| crystal | space group | functional | formation energy [eV per atom] |
|---|---|---|---|
| CeRhRu | Imma | r²SCAN | -0.51 |
| AgScSe<sub>2</sub> | P3m1 | r²SCAN+rVV10 | -1.25 |